Pb2Sn2SeS2Te in Cm / DFT (r2SCAN) / average electron effective mass: 0.14 m₀
CaPbCdO2Cl2 in Cm / SCAN+rVV10 / average electron effective mass: 0.87 m₀
ZrPt2S4Se2 in Cm / rVV10 (remark: doubtful: the cells may differ in a second way, such as a distortion that only some of them made, so their differences needn't come from the stated change) / average electron effective mass: 0.67 m₀
RbSe3Br in R3m / DFT-LDA / average electron effective mass: 1.15 m₀
Cu2AgAl3S6 in C2 / DFT (r2SCAN) / average electron effective mass: 0.25 m₀
YBr2Cl in P1 / HSE06+D3(BJ) (remark: doubtful) / average electron effective mass: 1.49 m₀
CdHg3Zn2S6 in P3m1 / DFT (PBEsol) (remark: doubtful: the gap is so narrow that the bands may be inverted) / average electron effective mass: 0.04 m₀
Sr2SH2 in I4/mmm / DFT (PBEsol) / average electron effective mass: 0.45 m₀